DFT results

We ran PBEsol ΔSCF on r2SCAN+rVV10 geometries on an N atom (in C5H15N2Si; bonded to 2 C and Si; accepting an H bond from O) of the adsorbed product of the step O-H* + SiMe2(NMe2)2 → O-SiMe(NMe2)2* + CH4 on non-crystalline SiO2 carrying 4.1 OH per nm² of surface (coverage 0.69 per nm²) (remark: its lab check passed, but had no case like this; one small patch, and a learned potential made the glass; the surface is metastable, as it has a lower form; the product may have lower forms) and found that its nitrogen 1s ionisation energy referred to the adsorbate-free surface's vacuum level after calibration against a single measured line is 404.55 eV. When a surface N atom (bonded to 2 H and 2 Si; donating 2 H bonds to N; 1.4 Å below the adsorbate-free surface's top heavy atom) beside the adsorbed product of the step N-H* + MoCl5 → N-MoCl4* + HCl on (0001)-oriented β-Si3N4 with surface concentrations of 6.0 × 10¹⁴ NH2/cm² and 6.0 × 10¹⁴ NH/cm² (coverage 0.67 per nm²) is calculated with r2SCAN ΔSCF on r2SCAN+rVV10 geometries (remark: its lab check passed, but had no case like this; the product may have lower forms), the nitrogen 1s ionisation energy referred to the adsorbate-free surface's vacuum level after calibration against a single measured line is 403.11 eV, the N 1s BE shift from the substrate signal is 2.69 eV, the ΔBE_initial(N 1s) vs. substrate peak is 2.19 eV and the final-state contribution to the N 1s core-level shift relative to the substrate peak is 0.50 eV.